crystal	symmetry	case	method	remark	calculated E_gap [eV]	measured
tetragonal Li₄Zn₃	I4/mmm, tetragonal	-	WC	-	0.0	-
hexagonal PuS	P6₃/mmc, hexagonal	starting from the NiAs-type structure	r2SCAN	-	0.0	PuS (Fm-3m): band gap = 0.24 eV
rhombohedral MgPb₃Se₂Te₂	R3m, rhombohedral	-2% (101̄0) biaxial strain	HSE06	-	0.9	-
monoclinic Sr₂LuInTe₄	P2/m, monoclinic	pressure: 1 GPa	HSE12s	doubtful: the gap is so narrow that the bands may be crossed or inverted	0.1	-
trigonal GaScN₂	P3̄m1, trigonal	-	HSE06	-	3.1	-
cubic RhPtNiGa	F4̄3m, cubic	+1.5% (110) biaxial strain	r2SCAN	-	0.0	-
hexagonal W₂MoSe₆	P6̄m2, hexagonal	-0.75% (0001) biaxial strain	PBEsol+DMFT	-	1.1	-
orthorhombic TiCuAl	Imma, orthorhombic	-	HSE06	-	0.0	-